* Cu5Ag3 (space group I4/mmm): PET-MAD-S 1.6 (machine-learned potential) G_Hill 45.69 GPa, polycrystalline Young's modulus (Hill) 121.2 GPa, highest Γ-point phonon frequency of the simulation cell 235.9 cm⁻¹, Poisson's ratio from the Hill-averaged bulk and shear moduli 0.326, longitudinal wave velocity of the polycrystalline aggregate 4.274 km/s, transverse acoustic velocity vT in polycrystalline form 2.172 km/s
* In2NP (11-20) surface (space group P3m1, #156), 7.6 Å film: DFT (PBEsol) electron affinity 4.6 eV
* ordered SrZr0.5Ti0.5O3 (space group P4/mmm, #123): DFT (PBE) cell volume per atom 13 Å³/atom
* LaFe4Sb12 (space group Im-3), Ru substituting for Fe, 12.5% Ru: DFT (PBEsol) a 9.084 Å, ⟨dNN⟩ (dopant site, 6-fold coordination) 2.591 Å, volume change per atom 1.001 %